First-principles data

| crystal | symmetry | system | theory | result | experiment |
|---|---|---|---|---|---|
| tetragonal MoSc₂N | P4/nmm | - | r2SCAN meta-GGA | mass density 5.48 g/cm³; formation energy with respect to competing phases 25 meV atom⁻¹; cohesive energy 5.69 eV/atom; density of states at the Fermi level 0.41 per eV per atom | - |
| tetragonal Nb₂Ba₅RbTe₁₀ | I422 | - | r2SCAN meta-GGA | mass density 5.29 g/cm³; formation energy with respect to competing phases 108 meV atom⁻¹; cohesive energy 3.96 eV/atom; density of states at the Fermi level 0.22 per eV per atom | - |
| Y2CuHfO6 | P21/c | - | r2SCAN meta-GGA | mass density 7.11 g/cm³; formation energy with respect to competing phases 109 meV atom⁻¹; cohesive energy 6.70 eV/atom | - |
| orthorhombic GaAu₃BaS₄ | Pna2₁ | - | r2SCAN meta-GGA | mass density 6.63 g/cm³; formation energy with respect to competing phases 20 meV atom⁻¹; cohesive energy 3.86 eV/atom | - |
| wurtzite-kesterite ZnCu₂GeS₄ | - | - | r2SCAN meta-GGA | mass density 4.40 g/cm³; formation energy with respect to competing phases -2 meV atom⁻¹; cohesive energy 3.68 eV/atom | ZnCu2GeS4 (orthorhombic, Pmn21): density 4.35 g/cm³ |
| Mg5B4 | P6/mmm | - | r2SCAN meta-GGA | mass density 2.11 g/cm³; formation energy with respect to competing phases 96 meV atom⁻¹; cohesive energy 3.73 eV/atom; density of states at the Fermi level 0.23 per eV per atom | - |
| monoclinic Sn₃GeTe₄ | Cm | - | r²SCAN+rVV10 | mass density 6.33 g/cm³; formation energy with respect to competing phases 15 meV atom⁻¹ | - |
| tetragonal FeCrGe | P4/mmm | - | r2SCAN meta-GGA | mass density 7.12 g/cm³; formation energy with respect to competing phases 92 meV atom⁻¹; cohesive energy 3.96 eV/atom; density of states at the Fermi level 0.44 per eV per atom | - |
| orthorhombic ZnNdFrPo₃ | Cmcm | - | r²SCAN+rVV10 | mass density 7.34 g/cm³ | - |
| rhombohedral Pd₂Ca₂Te | R3̄m | - | r2SCAN meta-GGA | mass density 5.45 g/cm³; formation energy with respect to competing phases 166 meV atom⁻¹; cohesive energy 3.96 eV/atom | - |
| TiNb3N4 | Pm-3m | - | r2SCAN meta-GGA | mass density 7.60 g/cm³; formation energy with respect to competing phases 178 meV atom⁻¹; cohesive energy 6.70 eV/atom; density of states at the Fermi level 0.46 per eV per atom | - |
| tetragonal TaHf₂C | P4/nmm | - | r2SCAN meta-GGA | mass density 13.87 g/cm³; formation energy with respect to competing phases 65 meV atom⁻¹; cohesive energy 7.59 eV/atom; density of states at the Fermi level 0.68 per eV per atom | - |
| rhombohedral CoNbY | R3̄m | - | r2SCAN meta-GGA | mass density 6.02 g/cm³; formation energy with respect to competing phases 253 meV atom⁻¹; cohesive energy 4.93 eV/atom; density of states at the Fermi level 0.76 per eV per atom | - |
| tetragonal AlW₄ | I4/m | - | r2SCAN meta-GGA | mass density 16.18 g/cm³; formation energy with respect to competing phases 61 meV atom⁻¹; cohesive energy 7.10 eV/atom; density of states at the Fermi level 0.44 per eV per atom | - |
| La2FeTiSiN3 | P4/nmm | no spin | r2SCAN meta-GGA | mass density 6.06 g/cm³; cohesive energy 5.84 eV/atom; density of states at the Fermi level 0.288 per eV per atom | - |
| ZrSiSe4 | Cmc21 | - | r²SCAN+rVV10 | mass density 5.04 g/cm³; formation energy with respect to competing phases 119 meV atom⁻¹; cohesive energy 4.52 eV/atom | - |
| tetragonal Li₂B₃O₄N | I4̄m2 | - | r2SCAN meta-GGA | mass density 3.03 g/cm³; formation energy with respect to competing phases 150 meV atom⁻¹; cohesive energy 5.96 eV/atom | - |
| Sn2Ge | P42/ncm | - | r2SCAN meta-GGA | mass density 5.38 g/cm³; formation energy with respect to competing phases 42 meV atom⁻¹; cohesive energy 3.42 eV/atom | - |
| tetragonal AgCo₂Zr | P4/nmm | - | r2SCAN meta-GGA | mass density 8.63 g/cm³; formation energy with respect to competing phases 147 meV atom⁻¹; cohesive energy 4.54 eV/atom; density of states at the Fermi level 0.56 per eV per atom | - |
| monoclinic Pt₄Zr₃Sb₄ | Pc | - | r2SCAN meta-GGA | mass density 10.04 g/cm³; formation energy with respect to competing phases 6 meV atom⁻¹; cohesive energy 5.54 eV/atom | - |
| monoclinic TaScF₈ | P2₁ | - | r²SCAN+rVV10 | mass density 5.38 g/cm³; cohesive energy 5.77 eV/atom | - |
| tetragonal Bi₂SnAgRb | I4̄m2 | - | r2SCAN meta-GGA | mass density 7.13 g/cm³; formation energy with respect to competing phases 69 meV atom⁻¹; cohesive energy 2.44 eV/atom; density of states at the Fermi level 0.13 per eV per atom | - |
| AlRuO3 | I4/mmm | - | r2SCAN meta-GGA | mass density 5.56 g/cm³; formation energy with respect to competing phases 304 meV atom⁻¹; cohesive energy 5.57 eV/atom | - |
| PbYAuO5 | P4212 | no spin | r²SCAN+rVV10 | mass density 9.44 g/cm³; cohesive energy 4.92 eV/atom | - |